intermetallic YCuPb (space group P6_3mc), r²SCAN geometry
functional: r2SCAN + SOC + Boltzmann transport with a constant mean free path
remark: the same calculation in r2SCAN missed its lab check; the mean Hall coefficient's sign depends on the scattering that is assumed; so anisotropic that a polycrystal's value can lie far from the mean
ordinary weak-field Hall coefficient at 295 K (negative if electron-like) (field along a): -40.2 ×10⁻¹⁰ m³/C
ordinary weak-field Hall coefficient at 295 K (negative if electron-like) (field along c): 7.61 ×10⁻¹⁰ m³/C
ordinary weak-field Hall coefficient at 295 K (negative if electron-like) (averaged over directions): -24.2 ×10⁻¹⁰ m³/C

LaAlSi2 (space group P-3m1), r2SCAN structure
functional: LAK + Boltzmann transport with a constant mean free path
remark: the same calculation in r2SCAN missed its lab check; so anisotropic that a polycrystal's value can lie far from the mean
ordinary weak-field Hall coefficient at 295 K (negative if electron-like) (field along a): -14.2 ×10⁻¹⁰ m³/C
ordinary weak-field Hall coefficient at 295 K (negative if electron-like) (field along c): -12.4 ×10⁻¹⁰ m³/C
ordinary weak-field Hall coefficient at 295 K (negative if electron-like) (averaged over directions): -13.6 ×10⁻¹⁰ m³/C

niobium digermanide (space group P6_222), r²SCAN geometry
functional: HSE06 + Boltzmann transport with a constant mean free path
remark: the same calculation in r2SCAN missed its lab check
ordinary weak-field Hall coefficient at 295 K (negative if electron-like) (field along a): 2.42 ×10⁻¹⁰ m³/C
ordinary weak-field Hall coefficient at 295 K (negative if electron-like) (field along c): 2.42 ×10⁻¹⁰ m³/C
ordinary weak-field Hall coefficient at 295 K (negative if electron-like) (averaged over directions): 2.42 ×10⁻¹⁰ m³/C

intermetallic LaMgGa (space group P-62m), r²SCAN geometry
functional: r2SCAN + Boltzmann transport with a constant relaxation time
remark: this method missed its lab check on Hall coefficients for a constant mean free path; so anisotropic that a polycrystal's value can lie far from the mean
ordinary weak-field Hall coefficient at 295 K (negative if electron-like) (field along a): -111 ×10⁻¹⁰ m³/C
ordinary weak-field Hall coefficient at 295 K (negative if electron-like) (field along c): 167 ×10⁻¹⁰ m³/C
ordinary weak-field Hall coefficient at 295 K (negative if electron-like) (averaged over directions): -18.1 ×10⁻¹⁰ m³/C

niobium ruthenium boride Nb7Ru6B8 (space group P6/m), r²SCAN geometry
functional: r2SCAN + Boltzmann transport with a constant mean free path
remark: this method missed its lab check; a component's sign depends on the scattering that is assumed; the bands' parts of the mean Hall coefficient nearly cancel, so unequal scattering could change even its sign; so anisotropic that a polycrystal's value can lie far from the mean
ordinary weak-field Hall coefficient at 295 K (negative if electron-like) (field along a): 3.10 ×10⁻¹⁰ m³/C
ordinary weak-field Hall coefficient at 295 K (negative if electron-like) (field along c): -9.88 ×10⁻¹⁰ m³/C
ordinary weak-field Hall coefficient at 295 K (negative if electron-like) (averaged over directions): -1.23 ×10⁻¹⁰ m³/C

intermetallic Sc5Rh2In4 (space group Pbam), r2SCAN cell and atomic positions, with b > a > c
functional: r2SCAN + SOC + Boltzmann transport with a constant relaxation time
remark: the same calculation in r2SCAN missed its lab check on Hall coefficients for a constant mean free path; a component's sign depends on the scattering that is assumed; so anisotropic that a polycrystal's value can lie far from the mean
ordinary weak-field Hall coefficient at 295 K (negative if electron-like) (field along a): 0.043 ×10⁻¹⁰ m³/C
ordinary weak-field Hall coefficient at 295 K (negative if electron-like) (field along b): -0.125 ×10⁻¹⁰ m³/C
ordinary weak-field Hall coefficient at 295 K (negative if electron-like) (field along c): -6.18 ×10⁻¹⁰ m³/C
ordinary weak-field Hall coefficient at 295 K (negative if electron-like) (averaged over directions): -2.09 ×10⁻¹⁰ m³/C

intermetallic LiIrIn2 (space group Fm-3m), r²SCAN geometry
functional: r2SCAN + Boltzmann transport with a constant relaxation time
remark: this method missed its lab check on Hall coefficients for a constant mean free path
ordinary weak-field Hall coefficient at 295 K (negative if electron-like): 1.36 ×10⁻¹⁰ m³/C

hafnium molybdenum silicide HfMoSi (space group Pnma), r2SCAN cell and atomic positions, with c > a > b
functional: PBEsol + Boltzmann transport with a constant mean free path
remark: the same calculation in r2SCAN missed its lab check; a component's sign depends on the scattering that is assumed
ordinary weak-field Hall coefficient at 295 K (negative if electron-like) (field along a): -0.394 ×10⁻¹⁰ m³/C
ordinary weak-field Hall coefficient at 295 K (negative if electron-like) (field along b): -5.61 ×10⁻¹⁰ m³/C
ordinary weak-field Hall coefficient at 295 K (negative if electron-like) (field along c): -2.09 ×10⁻¹⁰ m³/C
ordinary weak-field Hall coefficient at 295 K (negative if electron-like) (averaged over directions): -2.70 ×10⁻¹⁰ m³/C

chromium diphosphide (space group C2/m), relaxed using the r2SCAN functional, b the shortest axis and a the longest
functional: LAK + Boltzmann transport with a constant relaxation time
remark: the same calculation in r2SCAN missed its lab check on Hall coefficients for a constant mean free path; a component's sign depends on the scattering that is assumed; so anisotropic that a polycrystal's value can lie far from the mean
ordinary weak-field Hall coefficient at 295 K (negative if electron-like) (averaged over directions): -8.48 ×10⁻¹⁰ m³/C

niobium ruthenium phosphide NbRuP (space group Pnma), r2SCAN cell and atomic positions, with c > a > b
functional: HSE06 + Boltzmann transport with a constant mean free path
remark: the same calculation in r2SCAN missed its lab check; so anisotropic that a polycrystal's value can lie far from the mean
ordinary weak-field Hall coefficient at 295 K (negative if electron-like) (field along a): 7.84 ×10⁻¹⁰ m³/C
ordinary weak-field Hall coefficient at 295 K (negative if electron-like) (field along b): -4.30 ×10⁻¹⁰ m³/C
ordinary weak-field Hall coefficient at 295 K (negative if electron-like) (field along c): -9.85 ×10⁻¹⁰ m³/C
ordinary weak-field Hall coefficient at 295 K (negative if electron-like) (averaged over directions): -2.10 ×10⁻¹⁰ m³/C

cubic Sn3Y, r²SCAN geometry
functional: LAK + Boltzmann transport with a constant mean free path
remark: the same calculation in r2SCAN missed its lab check; the mean Hall coefficient's sign depends on the scattering that is assumed
ordinary weak-field Hall coefficient at 295 K (negative if electron-like): -0.618 ×10⁻¹⁰ m³/C

tantalum rhodium germanide TaRhGe (space group Pnma), r2SCAN cell and atomic positions, with c > a > b
functional: LAK + Boltzmann transport with a constant relaxation time
remark: the same calculation in r2SCAN missed its lab check on Hall coefficients for a constant mean free path; the mean Hall coefficient's sign depends on the scattering that is assumed
ordinary weak-field Hall coefficient at 295 K (negative if electron-like) (field along a): -11.1 ×10⁻¹⁰ m³/C
ordinary weak-field Hall coefficient at 295 K (negative if electron-like) (field along b): -1.55 ×10⁻¹⁰ m³/C
ordinary weak-field Hall coefficient at 295 K (negative if electron-like) (field along c): -41.3 ×10⁻¹⁰ m³/C
ordinary weak-field Hall coefficient at 295 K (negative if electron-like) (averaged over directions): -18.0 ×10⁻¹⁰ m³/C